rhombohedral MgFe2PdO6 [#146]; r²SCAN+U; avg. Bader vol. (Mg) 4.5 Å3; avg. Bader vol. (Fe) 7.8 Å3; avg. Bader vol. (Pd) 11.0 Å3; avg. Bader vol. (O) 12.0 Å3
Fe2Ge [P-62m]; r2SCAN meta-GGA; avg. Bader vol. (Fe) 11.5 Å3; avg. Bader vol. (Ge) 14.6 Å3
orthorhombic titanium digermanide (TiGe2) [#63]; r2SCAN meta-GGA; avg. Bader vol. (Ti) 10.7 Å3; avg. Bader vol. (Ge) 18.8 Å3
tetragonal Ta4NiRh [#97]; r2SCAN meta-GGA; avg. Bader vol. (Ta) 16.3 Å3; avg. Bader vol. (Ni) 14.2 Å3; avg. Bader vol. (Rh) 18.1 Å3
orthorhombic thallous iodide (TlI) [#63]; r²SCAN+rVV10; avg. Bader vol. (Tl) 30.8 Å3; avg. Bader vol. (I) 45.6 Å3
rhombohedral Hf2Fe3Co [#166]; r2SCAN meta-GGA; avg. Bader vol. (Hf) 14.3 Å3; avg. Bader vol. (Fe) 14.2 Å3; avg. Bader vol. (Co) 14.8 Å3
monoclinic ScAsO3 [#15]; r2SCAN meta-GGA; avg. Bader vol. (Sc) 8.8 Å3; avg. Bader vol. (As) 15.9 Å3; avg. Bader vol. (O) 14.5 Å3
monoclinic KAgZrTeSeS [#11]; r²SCAN+rVV10; avg. Bader vol. (K) 21.4 Å3; avg. Bader vol. (Ag) 19.9 Å3; avg. Bader vol. (Zr) 13.6 Å3; avg. Bader vol. (Te) 39.3 Å3; avg. Bader vol. (Se) 33.1 Å3; avg. Bader vol. (S) 28.6 Å3
monoclinic RbInP2Se7 [#5]; r²SCAN+rVV10; avg. Bader vol. (Rb) 30.0 Å3; avg. Bader vol. (In) 16.9 Å3; avg. Bader vol. (P) 15.1 Å3; avg. Bader vol. (Se) 34.7 Å3
orthorhombic Ba3CaBi2O9 [#71]; r2SCAN meta-GGA; avg. Bader vol. (Ba) 23.9 Å3; avg. Bader vol. (Ca) 10.7 Å3; avg. Bader vol. (Bi) 12.1 Å3; avg. Bader vol. (O) 14.6 Å3
K2Cd2O3 [P21/c]; r2SCAN meta-GGA; avg. Bader vol. (K) 20.0 Å3; avg. Bader vol. (Cd) 18.5 Å3; avg. Bader vol. (O) 16.8 Å3
YNi2Al5 [I4/mmm]; r2SCAN meta-GGA; avg. Bader vol. (Y) 15.4 Å3; avg. Bader vol. (Ni) 21.1 Å3; avg. Bader vol. (Al) 13.3 Å3
rhombohedral Pt3GaO8 [#166]; r²SCAN+rVV10; avg. Bader vol. (Pt) 12.6 Å3; avg. Bader vol. (Ga) 7.6 Å3; avg. Bader vol. (O) 11.7 Å3
tetragonal Rh6PdPt2 [#136]; r2SCAN meta-GGA; avg. Bader vol. (Rh) 13.7 Å3; avg. Bader vol. (Pd) 13.9 Å3; avg. Bader vol. (Pt) 15.9 Å3
triclinic C6H8N10S2Zn [#2]; r²SCAN+rVV10; avg. Bader vol. (Zn) 11.6 Å3; avg. Bader vol. (C) 10.1 Å3; avg. Bader vol. (N) 14.9 Å3; avg. Bader vol. (H) 4.7 Å3; avg. Bader vol. (S) 23.7 Å3
monoclinic SrPt3Ga6 [#11]; r2SCAN meta-GGA; avg. Bader vol. (Sr) 19.5 Å3; avg. Bader vol. (Pt) 25.0 Å3; avg. Bader vol. (Ga) 16.1 Å3
monoclinic Rb6AuH2Cl3 [#12]; r²SCAN+rVV10; avg. Bader vol. (Rb) 30.4 Å3; avg. Bader vol. (Au) 47.5 Å3; avg. Bader vol. (H) 25.6 Å3; avg. Bader vol. (Cl) 39.7 Å3
hexagonal RbYTe2 [#194]; r²SCAN+rVV10; avg. Bader vol. (Rb) 29.5 Å3; avg. Bader vol. (Y) 16.6 Å3; avg. Bader vol. (Te) 50.0 Å3
MgPd9Cu2 [P4/mmm]; r2SCAN meta-GGA; avg. Bader vol. (Mg) 5.3 Å3; avg. Bader vol. (Pd) 16.2 Å3; avg. Bader vol. (Cu) 11.2 Å3
triclinic K2Se2O5 [#1]; r2SCAN meta-GGA; avg. Bader vol. (K) 21.0 Å3; avg. Bader vol. (Se) 17.5 Å3; avg. Bader vol. (O) 18.9 Å3
monoclinic Ca8InSn2 [#12]; r2SCAN meta-GGA; avg. Bader vol. (Ca) 20.3 Å3; avg. Bader vol. (In) 76.3 Å3; avg. Bader vol. (Sn) 64.8 Å3
orthorhombic Ba2Fe2N3 [#64]; r2SCAN meta-GGA; avg. Bader vol. (Ba) 25.4 Å3; avg. Bader vol. (Fe) 14.7 Å3; avg. Bader vol. (N) 15.8 Å3
tetragonal Mg4Ag4Zn3 [#139]; r2SCAN meta-GGA; avg. Bader vol. (Mg) 6.2 Å3; avg. Bader vol. (Ag) 24.0 Å3; avg. Bader vol. (Zn) 22.5 Å3
monoclinic sodium phosphate dibasic (Na2HPO4) [#14]; r2SCAN meta-GGA; avg. Bader vol. (Na) 8.5 Å3; avg. Bader vol. (H) 1.3 Å3; avg. Bader vol. (P) 2.9 Å3; avg. Bader vol. (O) 17.3 Å3